First-principles data

Within r2SCAN+U, Cu2MgV2O8 (P21/c, monoclinic) is found to have a magnetic moment of 0.00 μB/atom.